{"formula": "KHg", "sg": "P-1", "xc": "r²SCAN", "elastic constant C11 [GPa]": 18.9, "elastic constant C12 [GPa]": 6.0, "elastic constant C13 [GPa]": 7.7, "elastic constant C22 [GPa]": 18.2, "elastic constant C23 [GPa]": 8.6, "elastic constant C33 [GPa]": 21.9}